{"formula": "Mo(CH2CHCH2)3 adsorbed on Mo(110) precovered with 9.1 O per nm²", "case": "1.75 nm² cell", "xc": "rev-vdW-DF2", "nearest-neighbour distance from adsorbate Mo to surface Mo [Å]": 2.52, "smallest bond length between C of the adsorbate and Mo of the surface [Å]": 2.21, "d_max(Mo-C) within the adsorbate [Å]": 2.58, "longest C-C bond length in the adsorbate [Å]": 1.50, "d_max(Mo-H) within the adsorbate [Å]": 2.12, "d(C–H) in the adsorbate [Å]": 1.14}